RhIrAl4 (P4/mmm) by DFT (LDA) → electronic density of states near the Fermi level (within about 0.4 eV) 0.351 states/eV per atom
MgY3Sc3Se8 (R-3m), neutral Sc self-interstitial (Sc_{i}), calculated in a cell of 30 atoms by DFT-r2SCAN → electronic density of states near the Fermi level (within about 0.4 eV) 0.448 states/eV per atom
Mn2Rh9Cu (P4/mmm), neutral Cu-on-Mn antisite, 48-atom cell by r2SCAN+rVV10 → electronic density of states near the Fermi level (within about 0.4 eV) 1.262 states/eV per atom, spin polarisation in the vicinity of the Fermi level 31.10 %, total magnetic moment per cell 22.18 Bohr magnetons, maximum local spin moment 3.827 Bohr magnetons
B2 CoFe by DFT-PBEsol → electronic density of states near the Fermi level (within about 0.4 eV) 0.863 states/eV per atom, spin polarisation in the vicinity of the Fermi level -63.23 %, maximum local spin moment 2.772 Bohr magnetons; vs experiment: ordered moment 2.8 μB (for Fe, ordered alloy, approximate, neutron diffraction and magnetization)